Nb6CP2 in C2/m by r²SCAN-L → near-Fermi-level density of states (DOS, window half-width ≈ 0.4 eV) 0.466 states/eV per atom